{"compound": "gaseous AsFBr", "system": "name: bromofluoroarsenic", "method": "binary-encounter-Bethe (BEB) theory on Hartree-Fock orbitals with an ωB97M-V threshold", "remark": "not checked against measurements", "Maxwellian-averaged ionization rate coefficient at an electron temperature of 2 eV [m³/s]": 2.7e-16, "Maxwellian-averaged ionization rate coefficient at an electron temperature of 3 eV [m³/s]": 2e-15, "Maxwellian-averaged ionization rate coefficient at an electron temperature of 5 eV [m³/s]": 1.2e-14, "Maxwellian-averaged ionization rate coefficient at an electron temperature of 10 eV [m³/s]": 6e-14}